Calculated properties

compound & space group & case & method & remark & defect formation energy [eV] \\
\hline
AsLa$_{2}$Te & P4/mmm & neutral tellurium self-interstitial (Te$_{i}$), 32-atom cell, from the pure elements & OFR2 & doubtful: it includes the strain energy of another functional's geometry & 0.5 \\
ordered Ga$_{0.75}$Al$_{0.25}$As & P3m1 & neutral aluminum-on-gallium antisite defect (AlGa) (site 3 of 6), 48-atom cell, from the pure elements & LDA & doubtful: it includes the strain energy of another functional's geometry & -0.4 \\
Mg$_{2}$Pb$_{5}$S$_{5}$Se$_{2}$ & Cm & neutral vacant sulfur site (VS) (site 3 of 5), 42-atom cell, from the pure elements & HSE06 & - & 2.1 \\
RuTa$_{6}$W$_{5}$ & Immm & neutral vacant tungsten site (VW) (site 1 of 3), 24-atom cell, from the pure elements & LDA & doubtful: it includes the strain energy of another functional's geometry & 3.5 \\
ordered AlP$_{0.625}$Sb$_{0.375}$ & Amm2 & neutral vacant antimony site (VSb) (site 1 of 2), 32-atom cell, from the pure elements & r²SCAN & - & 3.2 \\
ordered Hg$_{0.125}$Zn$_{0.875}$S & Cm & neutral vacant sulfur site (VS) (site 3 of 8), 32-atom cell, from the pure elements & LDA & doubtful: it includes the strain energy of another functional's geometry & 4.4 \\
InGa2Al4N7 & R3m & neutral Al vacancy (site 4 of 4), 42-atom cell, from the pure elements & r²SCAN+D3(BJ)-ATM & - & 9.5 \\
Ge$_{2}$La$_{5}$Te & Fmmm & neutral vacant germanium site (VGe) (site 1 of 2), 32-atom cell, from the pure elements & LDA & doubtful: it includes the strain energy of another functional's geometry & 2.7 \\